Calculated properties

According to PW91, SnP (I4mm) has a D(E) averaged from about 0.2 eV below to about 0.2 eV above EF of 0.246 states/eV per atom and a mean Fermi speed of 13.71 10⁵ m/s. According to DFT (PBEsol), the (001) surface of TeO2 (P43212) (7.4 Å film) has an electron affinity χ of 2.9 eV. Experiment gives SnS2 (hexagonal, P-3m1) a band gap of 2.3 eV. At the HSE06@PBE level, SnS2 (tin disulfide) (#122) shows a computed electronic band gap of 2.8 eV. At the DFT (PBE) level, the (010) facet of PbSr (#63) (6.1 Å film) shows an E_vac − EF of 2.3 eV. At the DFT (PBEsol) level, the (010) facet of AlCo2IrTi2 (#38) (7.5 Å film) shows an E_vac − EF of 4.4 eV. According to rev-vdW-DF2, the Mo_{Se}^× defect (next to 3 Mo) in Mo2WS4Se2 (#156) (36-atom cell) has an average displacement of first-nearest-neighbor atoms away from the defect site of -0.062 angstrom and a maximum host-atom displacement of 0.078 angstrom. As measured, BaTe (cubic, Fm-3m) has an ionisation energy of 4.8 eV (298 K, photoelectric threshold). At the DFT (PBE) level, the (110) facet of rocksalt barium telluride (#225) (4.9 Å film) shows a VBM depth below vacuum of 4.2 eV. According to BLYP, the Ti_{Y} defect in YF3 (yttrium fluoride) (#62) (25% Ti) has a computed max. energy gap near EF of 4.095 eV and a computed ε(lowest unoccupied) − ε(highest occupied) of 0.655 eV. At the PET-MAD-S 1.6 (machine-learned potential) level, a neutral Sn vacancy in SnGe7Si2 (Cm) (40-atom cell, from the pure elements) shows a defect formation energy of 2.2 eV. At the DFT (PBE) level, the (110) facet of In6CuAg (#12) (3.9 Å film) shows a specific surface energy of 0.4 J/m2. At the DFT (PBEsol) level, the Cd_{Ca} defect in NiCa2H4 (#65) (1 in 8) shows a unit-cell parameter a of 6.851 angstrom, a cell parameter along the b axis of 6.943 angstrom, a unit-cell edge length c of 6.953 angstrom, a mean dopant–neighbour distance over the 8 closest atoms of 2.641 angstrom and a per-atom volume change ΔV/V0 of -1.067 %. At the DFT (PBEsol) level, a neutral Ag-on-Zr antisite in ZrAg (R-3m) (32-atom cell, Zr-rich) shows a defect formation energy of -0.1 eV. At the MACE-MPA-0 (machine-learned potential) level, the V_{Ca}^× defect (3-fold site) in orthorhombic dicalcium silicide (24-atom cell, Ca-rich) shows a defect formation energy of 1.9 eV. According to SCAN, HfMoN2 (P-6m2) has a D(E) averaged from about 0.4 eV below to about 0.4 eV above EF of 0.508 states/eV per atom. At the DFT (r2SCAN) level, Ga2InAlO6 (#146) shows a bulk modulus B of 218 GPa. According to DFT (PBEsol), CuAuY2Sb4 (#115) has a unit-cell parameter a of 4.295 angstrom and a unit-cell edge length c of 9.832 angstrom.